Simulation summary

ZnSiSbAs (Pc, No. 7), superlattice with a 2 + 2 repeat; HSE06; average distance from As to its 4 nearest neighbors 2.440 Å; average distance from Sb to its 4 nearest neighbors 2.595 Å
B4SbAsP2 (Pm), 2 + 2 superlattice; HSE06; average distance from As to its 4 nearest neighbors 2.096 Å; average distance from Sb to its 4 nearest neighbors 2.198 Å
CdSiAsP (I2$_1$2$_1$2$_1$, No. 24), superlattice with a 1 + 1 repeat; HSE06; average distance from As to its 4 nearest neighbors 2.490 Å
Ag$_2$AsPSe$_2$ (Pmn2$_1$, No. 31), superlattice with a 2 + 2 repeat; r2SCAN; average distance from As to its 4 nearest neighbors 2.489 Å
BaCoRhAsP (C222, No. 21), superlattice with a 1 + 1 repeat; r2SCAN; average distance from As to its 4 nearest neighbors 2.395 Å
BaCo$_2$GaAs (Cmme, No. 67), superlattice with a 2 + 2 repeat; PBEsol; average distance from As to its 4 nearest neighbors 2.290 Å
MnRuAs$_4$ (P2/m, No. 10); r2SCAN; average distance from As to its 4 nearest neighbors 2.470 Å